CaGaP (space group Pnma) by DFT-r2SCAN (remark: metallic, and in good metals electrons carry most of the heat) → K/μ 1.57, longitudinal wave speed cL 5.49 km s⁻¹, shear-wave speed cs 3.22 km s⁻¹, mean acoustic wave velocity 3.57 km s⁻¹, θ_Debye 381 K, minimum lattice contribution to the thermal conductivity 0.85 W/m-K
Tl₃AgMo₂O₈ (space group P-3m1) by DFT-r2SCAN → electron effective mass mn* (density of states) 2.8 m0, 300 K effective density of conduction-band states NC 1.2e+20 cm^-3, energy separation between the two lowest conduction bands 0.12 eV, mh* 11 m0, m*_DOS,h 12 m0, VB effective density of states at room temperature 1e+21 cm^-3
V₅W₄Zn (space group P4/mmm) by DFT-r2SCAN → electronic DOS at the Fermi energy 0.72 per eV per atom
Ta₂ZnC (space group P6₃/mmc) by DFT-r2SCAN → unscreened free-electron (Drude) plasma energy 2.82 eV, minimum unscreened ħω_p over polarizations 2.70 eV, energy of the lowest plasmon mode 20.26 eV, fraction of incident sunlight absorbed by an opaque specimen 46 %, visible light transmittance of a 10 nm film 24 %, hyperbolic window width 0.00 eV
RaMgAs₂ (space group Fmm2) by r2SCAN+rVV10 → average volume per atom 28.4 Å^3/atom
NpMgPd₆ (space group P4/mmm) by DFT-r2SCAN → total DOS at the Fermi energy calculated with SOC 0.43 per eV per atom
V₃O(PO₄)₃ (space group P2₁/m) by r2SCAN+U → conduction-band effective mass along b 4.1 m0
RhS₂O₆F₂ (space group P-1) by r2SCAN+rVV10 → mean Bader atomic volume of rhodium 14.5 Å3, mean Bader atomic volume of sulfur 3.7 Å3, mean Bader atomic volume of oxygen 14.7 Å3, mean Bader atomic volume of fluorine 14.7 Å3